According to HSE06, MgLa2O4 [Cmce, #64] has an energy of formation of -3.33 eV per atom. According to r²SCAN, TaVCo2 [P21/m] has a shortest distance from Ta to its first shell of neighbours of 2.492 Å and a longest distance from Ta to its first shell of neighbours of 3.246 Å. According to PBEsol, MnCu3Te4 [P-43m, #215] has a theoretical band gap of 0.00 eV. According to MACE-MPA-0 (machine-learned potential), Hf2TiRu [P4/mmm] has a lowest optical phonon at the zone centre (negative if imaginary) of 78.56 cm⁻¹. At the HSE06 level, Sr2IrPt3Al4 [P-4m2, #115] (remark: without LO-TO splitting) shows a top optical phonon of 354 cm⁻¹. According to MACE-MPA-0 (machine-learned potential), ordered Sc2S0.5Te2.5 [C2/m, #12] (remark: without LO-TO splitting) has a top optical phonon of 258 cm⁻¹. At the LDA level, TiPt4Cu [F-43m, #216] shows an energy of formation of -0.19 eV per atom. At the MACE-MPA-0 (machine-learned potential) level, Ti7FeN2 [Fm-3m, #225] (remark: not the ground state) shows a volume of 13.9 Å³ per atom. At the r²SCAN level, Lu6As2Sb3Bi [C2/m, #12] shows a mean distance from the Lu site to its 6 nearest neighbours of 2.989 Å. At the PBEsol level, TaPt2Ni [Pmmn, #59] shows a lowest optical phonon at the zone centre (negative if imaginary) of 92.38 cm⁻¹. According to MACE-MPA-0 (machine-learned potential), RuCo6Ag3 [P3m1, #156] (+3.6% strain along [1-100], no Poisson relaxation) has an energy relative to the unstrained cell of 13.75 meV/atom and a uniaxial stress, positive in tension of 8.511 GPa. At the r²SCAN level, Y2ScMo9 [R-3m, #166] shows a theoretical band gap of 0.00 eV. At the LDA level, CaCoRuGe2 [I-4m2] shows a density of states within about 0.2 eV of the Fermi level of 0.569 states/eV per atom. At the PBEsol level, Ti2W2Co2NiPt [Cmmm, #65] ((001)-plane biaxial strain: +1%) shows a density of states within about 0.2 eV of the Fermi level of 0.933 states/eV per atom, an energy relative to the unstrained cell of 2.044 meV/atom and a mean in-plane stress, positive in tension of 2.530 GPa. At the HSE06+D3 level, C6F4I2 [P21/c] shows a theoretical band gap of 4.03 eV. According to r²SCAN, Hf2N2O [C2/m] (+1% biaxial strain in the (001) plane) has a hole mass (harmonic mean over directions) of 0.917 m_e, an energy relative to the unstrained cell of 2.873 meV/atom and a mean in-plane stress, positive in tension of 4.137 GPa. At the MS-B86bl level, magnesium gallium selenide [P-42m, #111] shows a mean electron mass of 0.18 electron masses. According to r²SCAN, HfRuGa2 [Cmcm, #63] has a density of 10.72 g/cm³, a mean distance to the nearest neighbour of 2.569 Å, a lattice constant a of 4.269 Å, a lattice constant b of 9.716 Å, a lattice constant c of 6.260 Å and a mean distance from the Ru site to its 9 nearest neighbours of 2.674 Å. At the r²SCAN level, AgIn5 [I4/mcm] (at 3 GPa) shows a volume of 23.6 Å³ per atom. According to HSE12s, TiV2W [Immm] has a theoretical band gap of 0.00 eV. According to r²SCAN+rVV10, Nb2PtCo3 [R-3m, #166] (remark: doubtful: the average over energy may be far from the value at the Fermi level itself, and can even change the other way) has a density of states within about 0.2 eV of the Fermi level of 1.378 states/eV per atom. At the OFR2 level, TiAuGa [P-6m2, #187] shows an energy of formation of -0.45 eV per atom. According to HSE06, KAg3HgC6N6 [P312] has a volume of 21.8 Å³ per atom. According to PBEsol, Rb2MgGeS4 [I-42m] has a lowest optical phonon at the zone centre (negative if imaginary) of 59.45 cm⁻¹, a mean electronic relative permittivity of 4.375, a long-wavelength refractive index (mean over directions) of 2.092 and a birefringence (extraordinary less ordinary index) of 0.122.